Computed values

At the DFT (PBEsol) level, Cu8GaAl2 (P-1) (remark: doubtful: it relaxed to a cell whose proportions differ from the given one's by over 8%) shows a lowest optical phonon at the zone centre (negative if imaginary) of 104.6 cm⁻¹.
According to DFT (PBEsol), Ag2Y3Si4 (C2/m, monoclinic) has a lowest optical phonon at the zone centre (negative if imaginary) of 57.70 cm⁻¹.
According to SevenNet-l3i5 (machine-learned potential), InCu3Ag2 (Cm, monoclinic) has a lowest optical phonon at the zone centre (negative if imaginary) of 44.19 cm⁻¹.
According to r2SCAN meta-GGA, Au3Nb2 (I4/mmm, tetragonal) has a lowest optical phonon at the zone centre (negative if imaginary) of 57.79 cm⁻¹.
At the MACE-MPA-0 (machine-learned potential) level, IrV2WO8 (Imm2, orthorhombic) (remark: doubtful: it relaxed to a cell whose proportions differ from the given one's by over 8%) shows a lowest optical phonon at the zone centre (negative if imaginary) of 88.85 cm⁻¹.
At the DFT (PBEsol) level, MgVRu2 (P4/mmm) shows a lowest optical phonon at the zone centre (negative if imaginary) of 60.47 cm⁻¹.
At the DFT (PBEsol) level, Hg3SSe2 (Cc, monoclinic) shows a lowest optical phonon at the zone centre (negative if imaginary) of 21.98 cm⁻¹.
According to PET-OMat-S (machine-learned potential), Ge4C (C2/m, monoclinic) has a lowest optical phonon at the zone centre (negative if imaginary) of 64.28 cm⁻¹.
According to PET-OMat-S (machine-learned potential), Al6Fe5 (Immm, orthorhombic) has a lowest optical phonon at the zone centre (negative if imaginary) of 124.3 cm⁻¹.
At the DFT (PBEsol) level, RhAl3S6 (R-3) shows a lowest optical phonon at the zone centre (negative if imaginary) of 143.1 cm⁻¹.
At the PET-OMat-S (machine-learned potential) level, Ca3SrGe2 (Pmc2_1, orthorhombic) shows a lowest optical phonon at the zone centre (negative if imaginary) of 68.91 cm⁻¹.
At the MACE-MPA-0 (machine-learned potential) level, Zn2Co3Nb2 (R-3m, rhombohedral) shows a lowest optical phonon at the zone centre (negative if imaginary) of 106.9 cm⁻¹.
According to DFT (PBEsol), GaPd2Mn (I4/mmm, tetragonal) has a lowest optical phonon at the zone centre (negative if imaginary) of 103.9 cm⁻¹.
According to DFT (PBEsol), Zn2CuRu (R-3m, rhombohedral) has a lowest optical phonon at the zone centre (negative if imaginary) of 81.97 cm⁻¹.
At the PET-OMAD-S (machine-learned potential) level, Ga4Zn3Mg2 (Fmmm, orthorhombic) shows a lowest optical phonon at the zone centre (negative if imaginary) of 30.77 cm⁻¹.
At the DFT (PBEsol) level, AlCuPtTi (F-43m, cubic) shows a lowest optical phonon at the zone centre (negative if imaginary) of 95.28 cm⁻¹.